DFT results

the gas-phase reaction Pt(Me-amd)2 + H2O → Pt(OH)(Me-amd) + HMe-amd (Me-amd: N,N'-dimethylacetamidinato) was studied in r2SCAN-D4//PBE0-D3(BJ) (remark: not checked against measurements; the saddle lies below the separated products; the barrier from the reactants' complex may be much higher), where its HTS − ΣH(separated reactants) at 298 K, one step equals 60.2 kJ mol⁻¹. the gas-phase reaction Si(CH3)3(OCH3) + Si(OCH3)(OSiH3)3 → Si(CH3)3(OSi(OSiH3)3) + CH3OCH3 (second reactant: a molecular model of a methoxy group; surface modeled: silica) was studied in PW6B95-D3(BJ)//ωB97X-D3(BJ) (remark: not checked against measurements), where its activation enthalpy ΔH‡ at 298 K for the singlet pathway from isolated reactants equals 292.1 kJ mol⁻¹.